First-principles data

formula	space group	system	theory	remark	result	observed
KLa2FeO6	R-3	-	CHGNet 0.3.0+D3(BJ) (machine-learned potential)	-	volume 14.5 Å^3/atom	-
WC-type BRu	-	(11-20) plane strained biaxially by +3.6%, remaining dimensions unchanged	DFT-PBEsol	without LO-TO splitting	top zone-centre optical mode 487 cm-1	-
Bi2O6Sr	P-31m, no. 162	+1.5% equibiaxial strain in (10-10)	DFT-HSE06	-	calculated direct gap Eg,dir 3.006 eV; strain energy per atom 2.794 meV atom⁻¹; avg. in-plane stress (+ = tension) 1.849 GPa	-
LiRuCl6	P-1	-	DFT-PBEsol	doubtful: the gap is so narrow that the bands may be inverted	average electron effective mass 0.91 m_0	-
ordered Mg0.25Cd0.5Zn0.25Se	P-42m, no. 111	-	HSEsol	-	calculated electronic band gap 2.08 eV	-
ordered KMgSb0.5P0.5	P2_1/m, no. 11	(2,2) superlattice	DFT-r2SCAN	doubtful	hole eff. mass (directional harmonic avg.) 0.595 m_0	-
MoPtRuTi	Pmmm, no. 47	-	DFT-HSE06	-	calculated electronic band gap 0.00 eV	-
BaSrTa2O6	P4/mmm	+1.2% shear strain between [001] and [110]	MACE-MPA-0 (machine-learned potential)	-	strain energy per atom 0.317 meV atom⁻¹; shear stress σs 0.619 GPa	-
Sc3GaN4	I4/mmm	at 2.5 GPa	DFT-HSE06	-	calculated direct gap Eg,dir 1.613 eV	-
AlVO4	P2/c	-	DD-RSH-CAM	-	calculated direct gap Eg,dir 3.735 eV	-
Hf4N3O	Cmmm	-	DFT-PBEsol	without LO-TO splitting	top zone-centre optical mode 633 cm-1	-
BaO	P4_2/mnm, no. 136	-	WC	-	calculated electronic band gap 1.64 eV	BaO (Fm-3m): band gap = 4.2 eV (single crystal)
MgIrZn	Amm2	-	PET-MAD-S 1.6 (machine-learned potential)	-	VRH shear modulus G 60.11 GPa; VRH Young's modulus 155.6 GPa; polycrystalline Poisson's ratio ν (Hill average) 0.294; speed of sound (longitudinal, polycrystalline) 4.392 km s⁻¹; aggregate shear-wave velocity VS 2.371 km s⁻¹; Debye temperature ΘD from the average sound velocity 322.4 K	-
ordered Sc0.5Al0.5N	R3m, no. 160	(11-20) plane strained biaxially by -3%, remaining dimensions unchanged	DFT-PBEsol	-	calculated electronic band gap 2.89 eV	-
AgBr5Sr2	C2/c, no. 15	-	DFT-PBEsol	-	Debye temperature ΘD from the average sound velocity 161.2 K	-
CGe2Sn	R3m, no. 160	+2% equibiaxial strain in (0001)	DFT-r2SCAN	-	volume 20.0 Å^3/atom	-